First-principles data

C (space group Fd-3m, no. 227), under a constant hydrostatic pressure of 4 GPa, in tension along [100], other stresses relaxed, stress and strain counted from the hydrostatic state
functional: r2SCAN meta-GGA
ΔH at tensile strain ε = 1%: 1.9 meV atom⁻¹
ΔH at tensile strain ε = 2.5%: 11.8 meV atom⁻¹
ΔH at tensile strain ε = 5%: 46.5 meV atom⁻¹
ΔH at tensile strain ε = 7.5%: 102.9 meV atom⁻¹
ΔH at tensile strain ε = 10%: 179.7 meV atom⁻¹
ΔH at tensile strain ε = 12.5%: 275.2 meV atom⁻¹

Al₅W (space group P6₃22, no. 182), substitutional W on the Al sublattice paired with a single Al vacancy
functional: r2SCAN meta-GGA
remark: not checked against measurements; a lower path may exist
in-plane migration volume ΔV_m (basal plane): 2.5 Å^3
Vineyard attempt frequency in the basal plane: 5.0 THz
modulus of the saddle-point imaginary phonon frequency for migration perpendicular to the c axis: 1.5 THz

TiAl (space group P4/mmm), free-standing 0.61 nm thick (001) film, indices of the four-atom cell, 3 atomic layers, both faces Al-terminated
functional: PBEsol on rescaled r2SCAN geometries
density of states at the Fermi level: 0.604 states/(eV atom)

adsorbed NH₂ on the (110) surface of molybdenum, 1.12 nm² cell
functional: RPBE//rev-vdW-DF2
ΔE_f per adsorbate at 10.7 nm^-2 vs. NH₃(g) and H₂(g), mean: -0.30 eV
ΔE_f per adsorbate at 12.5 nm^-2 vs. NH₃(g) and H₂(g), mean: -0.09 eV
ΔE_f per adsorbate at 14.3 nm^-2 vs. NH₃(g) and H₂(g), mean: 0.14 eV